Calculated properties

We ran r²SCAN+rVV10 on rescaled PBEsol geometries on the A step (close-packed, with a square microfacet) on the Ti-ended (111) surface of TiN (Fm-3m) (unreconstructed, one layer high, from the vicinal (223) surface with terraces 12.0 Å wide, second lowest-energy edge termination in PBEsol at midway chemical potentials, whose least coordinated atom is Ti with 3 neighbours, with 0.33 more N atoms per period than the crystal and its terraces would have) (remark: run without spin, though a magnetic state lies lower; such dipoles came out smaller than the few measured ones) and found that its step dipole moment per period (positive if it lowers the work function) is 0.500 D.